First-principles data

HSE06 + transition-state theory with a kT/h prefactor gives a Si dangling bond (backed by two Si and one O) near the interface of Al2O3/SiO2 on Si(001) (0.5 Å into the Si from interface 1, the upper (001) face of Si against SiO2, total charge 0, reaction: Si• + H2 → Si-H + H) (remark: one path at one site in one model; the released atom ends up bonded, not free; this method missed its lab check) a log10 of the zero-point-corrected forward rate per second (at 125 °C) of 4.0, a log10 of the zero-point-corrected forward rate per second (at 400 °C) of 7.8, a log10 of the zero-point-corrected reverse rate per second (at 125 °C) of 4.9 and a log10 of the zero-point-corrected reverse rate per second (at 400 °C) of 8.4.

HISS + transition-state theory with a kT/h prefactor gives a Si dangling bond back-bonded to three Si atoms near the Al₂O₃/Si(001) interface (0.5 Å into the Si from interface 2, the lower (001) face of Si against Al2O3, total charge 0, reaction: Si-F + H2O → Si-OH + HF) (remark: one path at one site in one model; an end point may not be fully relaxed; more than one step, with one saddle converged; not checked against measurements) a log10 of the zero-point-corrected forward rate per second (at 125 °C) of -5.9 and a log10 of the zero-point-corrected forward rate per second (at 400 °C) of 2.0.

HISS + transition-state theory with a kT/h prefactor gives an O vacancy near the interface of amorphous Al2O3 on amorphous SiO2 (0.5 Å into the amorphous SiO2 from interface 1, total charge 0, reaction: the O vacancy + H2 → 2 H on its cations) (remark: one path at one site in one model; not checked against measurements) a log10 of the zero-point-corrected forward rate per second (at 125 °C) of -19.9, a log10 of the zero-point-corrected forward rate per second (at 400 °C) of -6.3, a log10 of the zero-point-corrected reverse rate per second (at 125 °C) of -23.6 and a log10 of the zero-point-corrected reverse rate per second (at 400 °C) of -8.4.

r2SCAN + transition-state theory with a kT/h prefactor gives V_O near the m-HfO₂(001)/a-SiO₂ interface (2.2 Å into the amorphous SiO2 from interface 1, total charge 0, reaction: among the atoms of Si-Si + NH3, a step that breaks Si-Si and N-H and forms Hf-O, Hf-N, Hf-O, Si-O and Si-H) (remark: one path at one site in one model; a more direct path may be much lower; not checked against measurements) a log10 of the zero-point-corrected forward rate per second (at 125 °C) of 5.2, a log10 of the zero-point-corrected forward rate per second (at 400 °C) of 8.6, a log10 of the zero-point-corrected reverse rate per second (at 125 °C) of -24.5 and a log10 of the zero-point-corrected reverse rate per second (at 400 °C) of -9.0.

RPBE + transition-state theory with a kT/h prefactor predicts that a regular Zn-O bond near the interface of amorphous Al2O3 on ZnO(11-20) (0.1 Å into the ZnO from interface 1, total charge 0, reaction: Zn-O + H2 → Zn-H + H-O) (remark: one path at one site in one model; the reactants have a lower arrangement; not checked against measurements) has a log10 of the zero-point-corrected forward rate per second (at 125 °C) of 9.5 and a log10 of the zero-point-corrected forward rate per second (at 400 °C) of 11.1.

r2SCAN + transition-state theory with a kT/h prefactor gives a near-interface O vacancy in interface model 3 of SiO₂ on Si(001) (0.1 Å into the amorphous SiO2 from interface 1, total charge 0, reaction: Si-Si + H2O → Si-OH + H-Si) (remark: one path at one site in one model; not checked against measurements) a log10 of the zero-point-corrected forward rate per second (at 125 °C) of -7.4, a log10 of the zero-point-corrected forward rate per second (at 400 °C) of 1.1, a log10 of the zero-point-corrected reverse rate per second (at 125 °C) of -17.0 and a log10 of the zero-point-corrected reverse rate per second (at 400 °C) of -4.6.

r2SCAN + transition-state theory with a kT/h prefactor predicts that a regular Si-O bond near the interface of Si₄O₅N₂ on Si(001) (1.4 Å into the amorphous Si4O5N2 from interface 1, total charge 0, reaction: among the atoms of Si-O + H2, a step that breaks H-H and forms Si-H and O-H) (remark: one path at one site in one model; a more direct path may be much lower; not checked against measurements) has a log10 of the zero-point-corrected forward rate per second (at 125 °C) of -23.5 and a log10 of the zero-point-corrected forward rate per second (at 400 °C) of -8.4.

HISS + transition-state theory with a kT/h prefactor predicts that an oxygen vacancy (V_O) in the vicinity of the β-Ga₂O₃(-201)/amorphous SiO₂ interface (5.1 Å into the amorphous SiO2 from interface 1, total charge 0, reaction: Si-Si + H2 → Si-H + H-Si) (remark: one path at one site in one model; the reactants have a lower arrangement; not checked against measurements) has a log10 of the zero-point-corrected forward rate per second (at 125 °C) of -11.8 and a log10 of the zero-point-corrected forward rate per second (at 400 °C) of -1.5.